{"compound": "Sr23HgSi8O40", "space_group": "P2", "method": "r2SCAN", "electronic permittivity by r2SCAN": 3.26}
{"compound": "Bi3GaO6", "space_group": "Cmc21", "method": "HSE06", "calculated least direct gap [eV]": 3.79}
{"compound": "CuMg4Zn12Be2AlTe20", "space_group": "P1", "method": "HSE06", "calculated band gap [eV]": 2.35}
{"compound": "ilmenite-type ZnGeO3", "system": "fluorine dopant on an oxygen site", "method": "a hydrogen-like model (on r²SCAN+rVV10's band mass)", "remark": "a hydrogen-like estimate", "F's donor level below the conduction-band bottom, by HSE06 [eV]": 0.02, "defect's deepest level by HSE06, from the nearer band edge [eV]": 0.02}